Computed values

Q: What does HSE06 ΔSCF on r²SCAN+rVV10 geometries give for a surface Hf atom (bonded to 6 O, and to Cl of the adsorbate; 1.5 Å below the adsorbate-free surface's top heavy atom; one of 2 alike) beside reacted SiMe2Cl2 (split into C2H6ClSi (on Hf and O) and Cl (on Hf)) on hydroxylated monoclinic HfO2(-111), with 2.3 terminal OH and 2.3 bridging OH per nm² (coverage 0.76 per nm²) (remark: its lab check passed, but had no case like this; its calibration, in a metal, may not carry over; other products may be lower; less sure for a transition metal in a compound)?
A: The Hf 4f7/2 core ionization energy (relative to the vacuum level of the surface with no adsorbate, calibrated using one experimental peak) is 21.40 eV.

Q: What does r²SCAN+rVV10 give for the etch step (*O)Si(CH3)3 + HF(g) + H2O(g) → *OH + H2O(g) + SiF(CH3)3(g) (HF breaking the last Si-O back bond, with H2O as the proton's relay) on α-cristobalite SiO2(101) with 2.4 OSiMe3 and 2.4 OH per nm² (1.63 nm² cell) (remark: this method missed its lab check on barriers)?
A: The activation energy from the adsorbed state is 1.66 eV, the apparent activation barrier relative to the separated reactants is 0.17 eV and the barrier for the reverse step, starting from the adsorbed products is 1.53 eV.

Task: estimate the PBEsol ΔSCF on r²SCAN+rVV10 geometries result for a Cl atom (in Cl3Zr; bonded to Zr; one of 3 alike) of reacted ZrCl4 (split into Cl3Zr (on Si) and Cl (on Si)) on bare Si(111), with adatoms and rest atoms (2×2) (coverage 0.65 per nm²) (remark: its lab check passed, but had no case like this; the real surface's full reconstruction is left out; other products may be lower).
Answer: Cl 2p3/2 core ionization energy (relative to the vacuum level of the surface with no adsorbate, calibrated using one experimental peak) 203.51 eV

Q: What does PBEsol give for a defect pair of a lattice vacancy and an interstitial C atom (V$_{\mathrm{Cu}}$–C$_{\mathrm{i}}$) in copper (Fm-3m) (remark: not checked against measurements)?
A: The defect formation energy relative to the lowest-energy C site is 1.11 eV.

Q: What does ωB97M(2) with measured sublimation enthalpies give for the reaction MoCp2Cl2(g) + 5/4 (CH3)2NNH2(g) → Mo(s) + 7/4 CpH(g) + 5/4 CH3NCH2(g) + 5/4 HCN(g) + 2 HCl(g) (remark: the same calculation in ωB97M-V missed its lab check)?
A: The enthalpy change of the reaction at 298 K is 2.66 eV.

Task: estimate the r²SCAN+rVV10 result for the band of the skeletal bend at C bonded to O and Ru (mixed with the skeletal bend at Ru bonded to six C and O; the 2nd highest in wavenumber of 3 such; 2 modes per cell) at the reacting site after the step Ru(dmbd)(CO)3 → Ru(dmbd)(CO)2* + CO (dmbd = 2,3-dimethylbutadiene) on surface-hydroxylated α-Al$_2$O$_3$(0001) with bridge-bonded OH at an areal density of 15.3 nm⁻² (supercell cross-section 1.4 nm²) (remark: the product may have lower forms; less sure, as it couples to atoms that were held).
Answer: assigned motion's contribution to the vibrational band 26 %

Task: estimate the binary-encounter-Bethe (BEB) theory on G0W0 levels//ωB97X-D3(BJ) result for gaseous TiCl3Br (name: bromotrichlorotitanium) (remark: not checked against measurements).
Answer: total electron impact ionisation cross-section at 100 eV 16.6 Å², total electron impact ionisation cross-section at 200 eV 12.8 Å², total electron impact ionisation cross-section at 500 eV 7.39 Å² and total electron impact ionisation cross-section at 1000 eV 4.44 Å²

Q: What does HSE06 give for Zn on Ti's site in rutile TiO2 (P42/mnm) (charge -1, spin 1/2, about Cs symmetry, nucleus: Ti with 6 O at 1.83 to 2.09 Å, 2.09 Å from the atom with the most spin) (remark: this charge is never the stable one)?
A: The N$_p$↑ − N$_p$↓ in the atom's PAW sphere is -0.003 electrons and the integrated d spin density inside the atomic PAW sphere is -0.017 electrons.